{"compound": "3C-SiC", "space_group": "No. 216", "system": "Al substitutional on Si adjacent to a C vacancy (AlSi–VC), 3C polytype, charge 0, spin 1/2, about Cs symmetry, nucleus: Si with 4 C at 1.88 to 1.90 Å, 3.04 Å from the atom with the most spin", "method": "DFT-HSE06", "remark": "the isotropic part lacks core polarization", "isotropic hyperfine constant a(²⁹Si) [MHz]": -18.0, "A_dip(²⁹Si) (A∥ = A_iso + 2A_dip) [MHz]": -1.70}
{"compound": "Si", "system": "substitutional Se adjacent to substitutional Sn (SeSi–SnSi), charge +1, spin 1/2, about C3v symmetry, nucleus: Si with 4 Si at 2.35 to 2.36 Å, 8.15 Å from the atom with the most spin, mean of 3 alike", "method": "PBEsol on HSE06 geometries", "remark": "probably depends on the cell's size; the isotropic part lacks core polarization", "isotropic hyperfine constant a(²⁹Si) [MHz]": -10.9, "A_dip(²⁹Si) (A∥ = A_iso + 2A_dip) [MHz]": -0.19}